[optB88-vdW] cubic Al (space group Fm-3m), (001) surface plane, 8.0 Å thin film: surface energy per unit area = 0.9 J/m2; vs observed: Al (Fm-3m): mean surface energy 1.12 J/m²
[PBEsol] orthorhombic Ti2SO (space group Imm2), (010) surface plane, 12.2 Å thin film: surface energy per unit area = 1.2 J/m2
[SevenNet-l3i5 (machine-learned potential)] tetragonal IrPdGe (space group P4/nmm), (100) surface plane, 5.7 Å thin film: surface energy per unit area = 1.3 J/m2
[LDA] Mg3Zn2O5 (space group C2/m), (100) surface, 17.1 Å film: surface energy per unit area = 2.9 J/m2
[SevenNet-l3i5 (machine-learned potential)] omega-Ti, (10-10) surface plane, 14.5 Å thin film: surface energy per unit area = 1.6 J/m2; vs observed: Ti (phase not stated): mean surface energy 1.7 J/m² (high temperature, printed temperature unit doubtful)
[LDA (VWN)] cubic GaAs, (110) surface plane, 6.0 Å thin film (remark: doubtful: it includes the strain energy of another functional's geometry): surface energy per unit area = 0.8 J/m2; vs observed: surface energy 0.73 J/m² (single crystal, (110) face, indentation bend fracture)
[PBEsol] chalcopyrite CuGaS2, (110) surface plane, 7.5 Å thin film: surface energy per unit area = 0.5 J/m2
[MACE-MPA-0 (machine-learned potential)] orthorhombic Ta4V (space group Fmmm), (010) surface plane, 9.2 Å thin film: surface energy per unit area = 2.2 J/m2